Simulation summary

According to PBEsol ΔSCF on r2SCAN+rVV10 geometries, a Cl atom (bonded to Zr; one of 4 alike) of intact adsorbed ZrCl4 on AlN(10-10), with one NH2 on each top Al and one H on each top N (coverage 1.08 per nm²) (remark: not checked against measurements) has a chemical shift ΔEb of the chlorine 2p3/2 binding energy relative to chlorine bonded to zirconium in ZrCl4 vapour of -3.51 eV. According to PBEsol ΔSCF on r2SCAN+rVV10 geometries, a Cl atom (in Cl5Si2; bonded to Si, and to Hf of the surface; accepting an H bond from O) of the adsorbed product of the step O-H* + Si2Cl6 → O-Si(SiCl3)Cl2* + HCl (SiCl3 = trichlorosilyl) on hydroxylated monoclinic HfO2(001), with 7.6 bridging OH per nm² (coverage 0.95 per nm²) (remark: not checked against measurements; the product may have lower forms) has a chemical shift ΔEb of the chlorine 2p3/2 binding energy relative to chlorine bonded to silicon in Si2Cl6 vapour of -2.49 eV. At the PBEsol ΔSCF on r2SCAN+rVV10 geometries level, a Cl atom (bonded to Si of the surface) of reacted GeCl4 (split into Cl3Ge (on Si) and Cl (on Si)) on dimerized Si(100) (2×1) fully covered by OH/H pairs, one per dimer, with the OH groups in line along one side of the row (adsorption density 0.85 nm⁻²) (remark: not checked against measurements; the surface is metastable, as it has a lower form; includes a rearrangement of the slab; other products may be lower) shows a chemical shift ΔEb of the chlorine 2p3/2 binding energy relative to chlorine bonded to germanium in GeCl4 vapour of -2.86 eV. According to r2SCAN ΔSCF on r2SCAN+rVV10 geometries, a Cl atom (in Cl4W; bonded to W, and to 2 W of the surface) of reacted WCl6 (split into Cl4W (on W) and 2 × Cl (on W)) on pristine W(110) (adsorption density 0.88 nm⁻²) (remark: not checked against measurements; other products may be lower) has a BE(Cl 2p3/2) + Φ(adsorbate-free surface) − BE(Cl 2p3/2, Cl bonded to W in WCl6 gas) of -1.35 eV, a Cl 2p3/2 BE shift, initial-state part (adsorbate-free surface WF added, reference: Cl bonded to W in gas-phase WCl6) of 0.90 eV and an electronic relaxation part of the work-function-corrected chlorine 2p3/2 XPS shift vs. Cl attached to W in WCl6 vapour (Φ of the adsorbate-free surface added) of -2.25 eV.